Simulation summary

r2SCAN+rVV10 run on C18H12Cl2N2O [P-1, no. 2] finished: electron effective mass m* = 4.20 m_e
r²SCAN run on Pr3UO6Cl3 [P63/m, no. 176] finished: electron effective mass m* = 6.00 m_e
r2SCAN+U+rVV10 run on CrF4 [P21/c] finished: electron effective mass m* = 5.60 m_e
r2SCAN+U+rVV10 run on FrTi2Br7 [P21/m, no. 11] finished: electron effective mass m* = 18.00 m_e
r²SCAN run on Li2EuSiO4 [P3121, no. 152] finished: electron effective mass m* = 0.67 m_e
r2SCAN+rVV10 run on Ag2MgSnTe4 [I-42m, no. 121] finished: electron effective mass m* = 0.12 m_e
r2SCAN+rVV10 run on Tl4SmY3S8 [R-3m, no. 166] finished: electron effective mass m* = 0.94 m_e
r²SCAN run on CaAl2Se2S2 [Cccm, no. 66] finished: electron effective mass m* = 0.74 m_e
r2SCAN+rVV10 run on C30H32N2 [P-1, no. 2] finished: electron effective mass m* = 4.40 m_e
r2SCAN+U run on CaMo3(BO3)4 [C2, no. 5] finished: electron effective mass m* = 7.30 m_e
r2SCAN+U+rVV10 run on ordered TiI0.5Cl2.5 [Amm2, no. 38] finished: electron effective mass m* = 8.10 m_e
r2SCAN+rVV10 run on HgInGaTe4 [I-4, no. 82] finished: electron effective mass m* = 0.13 m_e
r2SCAN+U run on MgMn2V2O8 [Amm2] finished: electron effective mass m* = 3.90 m_e
r2SCAN+rVV10 run on Cs2HoLuS4 [P-3m1, no. 164] finished: electron effective mass m* = 0.48 m_e
r2SCAN+rVV10 run on CsRbSiSe2S [C2/m, no. 12] finished: electron effective mass m* = 1.20 m_e
r²SCAN run on BaLaGa3O7 [Cmm2, no. 35] finished: electron effective mass m* = 0.40 m_e